DFT results

| Compound | System | Theory | Remark | Result |
|---|---|---|---|---|
| amorphous Ga-Zn-O with Ga:Zn = 5:1 | Ga atom (bonded to 5 O; 2.11 Å from the defect) at an O vacancy holding one H (charge +1; as H on metal; the missing O was bonded to 3 Ga and 1 Zn; nearest metals Ga at 1.7 Å, Ga at 2.1 Å, Ga at 2.3 Å, Zn at 2.8 Å and Ga at 3.5 Å) | HSE06 on r²SCAN geometries | such values missed their lab check; a learned potential made the glass | quadrupole coupling C_Q of ⁷¹Ga 21.8 MHz |
| a-InGaZnO (In:Ga:Zn = 3:2:1) | Ga atom (bonded to 4 O; 3.76 Å from the defect) at interstitial H (charge -1; as a hydroxyl; nearest metals Ga at 2.5 Å, In at 2.6 Å, Zn at 2.6 Å, Zn at 3.0 Å and In at 3.1 Å) | HSE06 on r²SCAN geometries | such values missed their lab check; a learned potential made the glass; it may ionize in a larger cell; metals trap two of the electrons, and in HSE06 such forms are almost never as stable as charge +1; includes a lasting rearrangement of the glass | quadrupole coupling C_Q of ⁷¹Ga 17.1 MHz |
| amorphous In-Ga oxide (In:Ga = 1:5) | Ga atom (bonded to 4 O; 3.69 Å from the defect) at interstitial H (charge +1; as a hydroxyl; nearest metals Ga at 2.4 Å, Ga at 2.5 Å, In at 2.5 Å, Ga at 2.7 Å and Ga at 3.3 Å) | HSE06 on r²SCAN geometries | such values missed their lab check; a learned potential made the glass | quadrupole coupling C_Q of ⁷¹Ga 11.9 MHz |
| amorphous Ga-Zn-O with Ga:Zn = 2:1 | Ga atom (bonded to 4 O; 2.43 Å from the defect) at interstitial H (charge +1; as a hydroxyl; nearest metals Ga at 2.4 Å, Zn at 2.5 Å, Zn at 2.6 Å, Ga at 2.8 Å and Ga at 3.1 Å) | DFT-r2SCAN | such values missed their lab check; a learned potential made the glass | quadrupole coupling C_Q of ⁷¹Ga -18.4 MHz; field-gradient asymmetry η 0.46 |
| a-InGaZnO (In:Ga:Zn = 1:4:1) | Ga atom (bonded to 4 O; 3.90 Å from the defect) at an O vacancy (charge +2; the missing O was bonded to 1 In, 1 Ga and 1 Zn; nearest metals Zn at 2.2 Å, In at 2.4 Å, Ga at 2.7 Å, Ga at 3.2 Å and Ga at 3.8 Å) | DFT-r2SCAN | such values missed their lab check; a learned potential made the glass | quadrupole coupling C_Q of ⁷¹Ga -8.6 MHz; field-gradient asymmetry η 0.61 |
| a-InGaZnO (In:Ga:Zn = 2:1:3) | Ga atom (bonded to 4 O at 1.82 to 1.89 Å), defect-free, quenched sample 6 | DFT-r2SCAN | such values missed their lab check; a learned potential made the glass | quadrupole coupling C_Q of ⁷¹Ga 14.5 MHz; field-gradient asymmetry η 0.35 |
| amorphous In-Ga oxide (In:Ga = 3:1) | Ga atom (bonded to 4 O; 2.90 Å from the defect) at an O vacancy holding one H (charge +1; as H on metal; the missing O was bonded to 4 In; nearest metals In at 2.2 Å, In at 2.4 Å, In at 2.6 Å, In at 2.7 Å and Ga at 2.9 Å) | LAK on r²SCAN geometries | such values missed their lab check; a learned potential made the glass | quadrupole coupling C_Q of ⁷¹Ga 21.4 MHz |
| amorphous Ga2O3 | Ga atom (bonded to 5 O; 3.24 Å from the defect) at interstitial H (charge -1; as H on metal; nearest metals Ga at 1.5 Å, Ga at 2.5 Å, Ga at 2.8 Å, Ga at 3.0 Å and Ga at 3.2 Å) | LAK on r²SCAN geometries | such values missed their lab check; a learned potential made the glass; usually not the lowest form at this charge; includes a lasting rearrangement of the glass | quadrupole coupling C_Q of ⁷¹Ga -19.0 MHz |
| amorphous In-Ga-O with In:Ga = 2:1 | Ga atom (bonded to 4 O at 1.84 to 1.90 Å), defect-free, quenched sample 6 | HSE06 on r²SCAN geometries | such values missed their lab check; a learned potential made the glass | quadrupole coupling C_Q of ⁷¹Ga 22.6 MHz |
| amorphous In-Ga-O with In:Ga = 1:2 | Ga atom (neighbours O at 1.91, 1.97, 2.04, 2.09 and 2.34 Å; H at 1.65 Å; nearest metal Ga at 3.04 Å; 1.65 Å from the defect) at interstitial H (charge -1; as H on metal; nearest metals Ga at 1.7 Å, Ga at 1.9 Å, In at 3.3 Å, Ga at 3.4 Å and Ga at 3.4 Å) | HSE06 on r²SCAN geometries | such values missed their lab check; a learned potential made the glass; usually not the lowest form at this charge | quadrupole coupling C_Q of ⁷¹Ga -27.6 MHz; field-gradient asymmetry η 0.44 |
| a-InGaZnO (In:Ga:Zn = 1:1:2) | Ga atom (bonded to 4 O at 1.82 to 1.85 Å), defect-free, quenched sample 8 | DFT-r2SCAN | such values missed their lab check; a learned potential made the glass | quadrupole coupling C_Q of ⁷¹Ga -8.7 MHz; field-gradient asymmetry η 0.68 |
| amorphous In-Ga-O with In:Ga = 1:1 | Ga atom (bonded to 4 O; 2.65 Å from the defect) at interstitial H (charge -1; as H on metal; nearest metals Ga at 1.7 Å, In at 1.8 Å, Ga at 2.7 Å, In at 3.1 Å and Ga at 3.3 Å) | HSE06 on r²SCAN geometries | such values missed their lab check; a learned potential made the glass; usually not the lowest form at this charge; includes a lasting rearrangement of the glass | quadrupole coupling C_Q of ⁷¹Ga -20.0 MHz |
| a-InGaZnO (In:Ga:Zn = 1:3:2) | Ga atom (bonded to 4 O; 3.49 Å from the defect) at an O vacancy (charge 0; the missing O was bonded to 2 Ga and 2 Zn; nearest metals Zn at 1.5 Å, Ga at 1.5 Å, Zn at 2.3 Å, Ga at 2.3 Å and Ga at 3.5 Å) | DFT-r2SCAN | such values missed their lab check; a learned potential made the glass | quadrupole coupling C_Q of ⁷¹Ga -20.2 MHz; field-gradient asymmetry η 0.35 |
| a-InGaZnO (In:Ga:Zn = 5:1:6) | Ga atom (bonded to 4 O; 2.80 Å from the defect) at interstitial H (charge -1; as a hydroxyl; nearest metals In at 2.7 Å, Zn at 2.7 Å, Ga at 2.8 Å, Zn at 2.8 Å and Zn at 3.3 Å) | DFT-r2SCAN | such values missed their lab check; a learned potential made the glass; it may ionize in a larger cell; metals trap two of the electrons, and in HSE06 such forms are almost never as stable as charge +1 | quadrupole coupling C_Q of ⁷¹Ga 17.7 MHz; field-gradient asymmetry η 0.52 |
| amorphous Ga-Zn-O with Ga:Zn = 1:1 | Ga atom (bonded to 4 O; 3.77 Å from the defect) at an O vacancy holding one H (charge +1; as H on metal; the missing O was bonded to 2 Ga and 1 Zn; nearest metals Ga at 1.8 Å, Ga at 1.9 Å, Zn at 2.6 Å, Zn at 2.9 Å and Ga at 3.3 Å) | LAK on r²SCAN geometries | such values missed their lab check; a learned potential made the glass; the sign means little, as η is near 1 | quadrupole coupling C_Q of ⁷¹Ga -15.7 MHz |
| amorphous In-Ga-Zn oxide (In:Ga:Zn = 1:2:1) | Ga atom (bonded to 4 O; 2.84 Å from the defect) at an O vacancy holding one H (charge +1; as H on metal; the missing O was bonded to 2 Ga and 1 Zn; nearest metals Ga at 1.6 Å, Zn at 2.6 Å, Ga at 2.7 Å, Ga at 2.9 Å and Ga at 3.1 Å) | DFT-r2SCAN | such values missed their lab check; a learned potential made the glass | quadrupole coupling C_Q of ⁷¹Ga -11.0 MHz; field-gradient asymmetry η 0.77 |
| amorphous Ga-Zn-O with Ga:Zn = 1:2 | Ga atom (bonded to 4 O; 3.59 Å from the defect) at an O vacancy with one H 2.6 Å away (charge -1; as H on metal; the missing O was bonded to 4 Zn; the metals nearest to the vacant site are Zn at 1.5 Å, Zn at 1.6 Å, Zn at 1.8 Å, Zn at 2.1 Å and Zn at 3.5 Å) | LAK on r²SCAN geometries | such values missed their lab check; a learned potential made the glass; metals trap two of the electrons, and in HSE06 such forms are almost never as stable as charge +1 | quadrupole coupling C_Q of ⁷¹Ga 10.4 MHz |
| amorphous InGaZnO4 | Ga atom (bonded to 4 O; 3.18 Å from the defect) at an O vacancy (charge +2; the missing O was bonded to 3 In; nearest metals In at 2.1 Å, In at 2.2 Å, In at 2.4 Å, Ga at 3.2 Å and In at 3.3 Å) | LAK on r²SCAN geometries | such values missed their lab check; a learned potential made the glass; the sign means little, as η is near 1 | quadrupole coupling C_Q of ⁷¹Ga -14.8 MHz |
| amorphous Ga-Zn-O with Ga:Zn = 1:5 | Ga atom (bonded to 4 O; 3.70 Å from the defect) at an O vacancy holding two H (charge 0; as two H on metals; the missing O was bonded to 4 Zn; nearest metals Zn at 1.6 Å, Zn at 2.1 Å, Zn at 2.1 Å, Zn at 2.7 Å and Zn at 3.5 Å) | LAK on r²SCAN geometries | such values missed their lab check; a learned potential made the glass; includes a lasting rearrangement of the glass | quadrupole coupling C_Q of ⁷¹Ga 8.5 MHz |